First-principles data

We ran LAK on r2SCAN geometries on an O atom (bonded to 1 In, 1 Ga and 1 Zn; 2.97 Å from the defect) at an O vacancy (charge 0; the missing O was bonded to 2 In and 1 Zn; nearest metals Zn at 1.6 Å, In at 1.9 Å, In at 1.9 Å, Ga at 3.3 Å and Zn at 3.6 Å) in amorphous InGaZnO4 (cooled at 3 K/ps) (remark: such values missed their lab check; a learned potential made the glass) and found that its ¹⁷O quadrupolar coupling constant C_Q is 5.21 MHz.